DFT results

Task: estimate the transition-state theory on RPBE with PBEsol's prefactor result for a single N adatom on Zr(0001) (remark: the same calculation in r2SCAN+rVV10 missed its lab check on barriers; the adatom is metastable, as it's lower once it enters or rearranges the surface; the program warned about an electronic state; the slab's magnetism may be an artefact).
Answer: per-path rate constant for hopping in the lowest-barrier direction at 25 °C 0.0024 s⁻¹, per-path rate constant for hopping in the lowest-barrier direction at 100 °C 3.5 s⁻¹, per-path rate constant for hopping in the lowest-barrier direction at 250 °C 14000 s⁻¹ and per-path rate constant for hopping in the lowest-barrier direction at 400 °C 1.5e+06 s⁻¹

Q: What does r2SCAN+rVV10 give for a shorted VN/BaTiO3/VN ferroelectric capacitor (tetragonal P4mm film, all layers (001)-oriented) (16 cation planes thick, ending in TiO2 below and BaO above, rock-salt VN strained to fit the film, abrupt single-domain model, polarized toward the top interface) (remark: not checked against measurements; carriers spilled into the film in r2SCAN+rVV10, so barriers and fields reflect a pinned band edge, not the interface)?
A: The P⊥(mid-film)/P⊥(bulk) is 101 %.